At the CCSD(T)//ωB97X-D3(BJ) level, the vapor-phase conversion of Pt(CH3)2(CO)2 into PtH(CH3)2I(CO)2 via HI oxidative addition (remark: the same calculation in ωB97M-V missed its lab check on transition metals' reaction enthalpies; the path may end in a higher isomer of the product) shows a ΔH of reaction at 298 K of -30.3 kJ mol⁻¹.

According to PBE0-D3(BJ)//ωB97X-D3(BJ), the gas-phase ligand-exchange reaction RuH2(O)F2 + SiH4 → RuH3(O)F + SiH3F (remark: not checked against measurements; a species has a lower, rearranged form) has an enthalpic barrier at 298 K from infinitely separated reactants along the singlet reaction path of 23.8 kJ mol⁻¹.

According to HSE06 ΔSCF on r2SCAN+rVV10 geometries, a surface F atom (bonded to Si, and to Zr of the adsorbate; level with the adsorbate-free surface's top heavy atom; one of 2 alike) beside intact adsorbed ZrCl4 on Si(100)-(2×1), with one F on each dimer atom (coverage 0.85 per nm²) (remark: its lab check passed, but had no case like this; at best metastable, as a reacted form is lower) has a binding energy Eb of the fluorine 1s level with respect to the vacuum level of the surface without adsorbates (calibrated to one measured line) of 692.01 eV.

At the RPBE//rev-vdW-DF2 level, adsorbed CH2C(CH)CH2 → adsorbed CH2C(C)CH2 + adsorbed H on η2-CuAl(001) with Al/Cu termination, lattice axes labelled so that b < c < a shows a transition-state energy relative to the adsorbed reactant of 1.62 eV.

According to r²SCAN, a single oxygen vacancy near the interface between (100)-oriented orthorhombic HfO2 and the amorphous SiO2 beneath it (3.0 Å into the orthorhombic HfO2 from interface 2, at a site bonded to 4 Hf, Fermi level at the VBM of orthorhombic HfO2, against O2 molecules) (remark: one site in one model; not checked against measurements) has a formation energy (q = +1) of 3.27 eV, a formation energy (q = 0) of 6.54 eV, a formation energy (q = -1) of 11.05 eV and a formation energy (q = -2) of 15.32 eV.

At the HISS level, an interstitial H defect in the near-interface region of an amorphous HfO2/monolayer WSe2 stack (5.3 Å into the amorphous HfO2 from interface 1, bonded to 1 O at charge +1, bonded to 3 Hf at charge -1, Fermi level at the VBM of monolayer WSe2, against H2 molecules) (remark: one site in one model; its depth differs with its charge; not checked against measurements) shows a formation energy (q = +1) of -0.71 eV.

At the r2SCAN+rVV10 level, an O atom (bonded to H and C; donating an H bond to O) of intact adsorbed acetic acid on monoclinic HfO2 with a fluorinated (001) face carrying bridging fluorine at an areal density of 7.6 nm⁻² (coverage 0.95 per nm²) (remark: one of several forms of this termination; the surface is metastable, as it has a lower form) shows a d_O-H of 1.05 Å, a d_O-C of 1.29 Å, a r(H···O) as hydrogen-bond donor of 1.45 Å and a height along the surface normal, measured from the adsorbate-free slab's topmost heavy atom of 2.1 Å.

At the r2SCAN+rVV10//rev-vdW-DF2 level, the reaction TiI* + H* → Ti* + HI* on Si/Ti-terminated Ti5Si3(0001) (remark: this method puts whole depositions too far uphill; run without spin, with rev-vdW-DF2's change with spin added; the program warned about an electronic state) shows a surface reaction energy ΔE, each adsorbate in its own cell of 3.29 eV.

At the r2SCAN+rVV10 level, a freestanding Hf0.5Zr0.5O2 membrane with (100) faces and 8 cation layers, derived from the tetragonal P42/nmc polymorph (indexed on a 3.6 × 3.6 × 5.2 Å cell, Hf and Zr in alternate planes, with 5 H2O taken up on each face per 37 Å² cell) (remark: not checked against measurements; it may have no barrier to the lower form; only metastable) shows a mean Bader charge of the cations in cation layer 1, counted inward from the surface and averaged over the two faces of 2.67 e, a mean Bader charge of the cations in cation layer 2, counted inward from the surface and averaged over the two faces of 2.69 e, a mean Bader charge of the cations in cation layer 3, counted inward from the surface and averaged over the two faces of 2.68 e and a mean Bader charge of the cations in cation layer 4, counted inward from the surface and averaged over the two faces of 2.68 e.

At the PBEsol on r2SCAN+rVV10 geometries level, a shorted capacitor of polar (Pca21) Hf0.5Zr0.5O2 (001) between Ti-ended TiN(111) electrodes (8 cation planes thick, ordered alloy, rock-salt TiN strained to fit the film, abrupt single-domain model, polarization counted from cubic fluorite, with 1/6 O added for each outermost cation at its top interface, at the bottom electrode) (remark: the same calculation in r2SCAN+rVV10 missed its lab check; sensitive to spin; includes any change in the interface's bonding) shows a Φn(P away from electrode) − Φn(P toward electrode) of 0.47 eV.

At the r2SCAN+rVV10 level, a chlorine-for-selenium substitution in orthorhombic Sb2Se3 (space group No. 62) (on the 4c site with 3 Sb neighbours at a mean 2.76 Å) shows a Bader charge of the Cl atom in charge state +1 of -0.63 e and a Bader charge of the Cl atom in charge state -1 of -0.65 e.

According to LAK on r2SCAN geometries, an In atom (bonded to 5 O; 2.81 Å from the defect) at interstitial H (charge +1; as a hydroxyl; nearest metals Ga at 2.4 Å, Ga at 2.4 Å, Zn at 2.6 Å, Zn at 2.7 Å and In at 2.8 Å) in amorphous phase of In-Ga-Zn-O with 1:2:1 cation stoichiometry (remark: such values missed their lab check, which had only other elements; a learned potential made the glass) has an indium-115 quadrupolar coupling C_Q of -122 MHz.